DFT results

| compound | space group | functional | C$_{abs}$/V of a small sphere in water (400–700 nm) [μm²/μm³] | C$_{abs}$/V of a small sphere in water (700–1350 nm) [μm²/μm³] |
|---|---|---|---|---|
| Mg$_2$NiSn | P6$_3$/mmc, no. 194 | DFT-r2SCAN | 12 | 4.5 |
| NbCoAuZn | P4mm, no. 99 | DFT-r2SCAN | 15 | 4.6 |
| LaCu2Al | P63/mmc | DFT-r2SCAN | 26 | 4.8 |
| ScIrGa$_4$ | Cmcm, no. 63 | DFT-r2SCAN | 12 | 4.3 |
| YScSb$_2$ | Pmmn, no. 59 | r2SCAN+rVV10 | 13 | 4.4 |
| Y$_5$ON$_4$ | Immm, no. 71 | DFT-r2SCAN | 4.0 | 33 |
| Ca$_4$Ag$_2$Ga | R-3m, no. 166 | DFT-r2SCAN | 44 | 4.3 |
| Ca2PtSn3 | Fmmm | DFT-r2SCAN | 16 | 7.3 |